Simulation summary

Q: What does r2SCAN+rVV10 give for monoclinic Tl2Mn2VTe6 [C2/m]?
A: The formation enthalpy is -0.42 eV per atom.

Task: estimate the r2SCAN result for tetragonal TaRh4In3 [P4/mmm].
Answer: CIELAB lightness L* 77, CIELAB red-green coordinate a* 0.00, b* coordinate in CIELAB colour space 4 and chroma C* 4

Task: estimate the r2SCAN shifted to the HSE06 gap result for Li2AgBi3Se6 [C2/m].
Answer: refractive index n at 21° from [100] (λ = 589 nm) 4.55, refractive index n for 589 nm light polarised at 33° to the c axis 5.04 and refractive index for 589 nm light polarised parallel to the b-axis 5.24

Task: estimate the r2SCAN result for hexagonal Zr5CuSn3 [P63/mcm].
Answer: average net Bader charge per Zr atom 1.19 e, average net Bader charge per Cu atom -1.18 e and average net Bader charge per Sn atom -1.59 e